At the r²SCAN level, Ge3 La3 Si1 (space group Imm2) shows a formation energy of -0.84 eV per atom.

At the r²SCAN level, Ni2 Sr13 (space group P-1) shows a formation energy of 0.01 eV per atom.

According to r²SCAN, YSc15Zr4 (space group P4/mmm) has a formation energy of 0.08 eV per atom.

At the r²SCAN level, Al6 Ca2 La1 (space group P6/mmm) shows a formation energy of -0.34 eV per atom.

According to r²SCAN, Bi1 Cu1 Mg1 (space group P6_3mc) has a formation energy of -0.07 eV per atom.

At the r²SCAN level, Hg1 O7 P2 Zn1 (space group C2) shows a formation energy of -1.93 eV per atom.

At the r²SCAN level, Cs6 Np1 O6 (space group R-3) shows a formation energy of -2.07 eV per atom.

At the r2SCAN+rVV10 level, C6H15N3O7 (space group P2_1) shows a formation energy of -0.54 eV per atom.